DFT results

[RPBE] P at the Σ9 symmetric tilt GB in fcc Ir with boundary plane (221) and tilt axis [1-10], with 1.13 solute atoms per square nanometre (remark: the same calculation in r2SCAN missed its lab check): E_seg at the most stable site (reference: most stable site in bulk Ir, negative = bound) = -1.92 eV